Simulation summary

Compound, Symmetry, Theory, Surface energy σ [J/m2]
Te3Se(111) surface, "C2/m, No. 12", r2SCAN+rVV10, 0.24
Cu4SrAs2(10-17) surface, "R-3m, No. 166", r²SCAN, 0.81
BeMo2B(113) surface, "Amm2, No. 38", r²SCAN, 3.56
ThSi2-type yttrium disilicide(103) surface, "I4_1/amd, No. 141", r2SCAN+rVV10, 0.85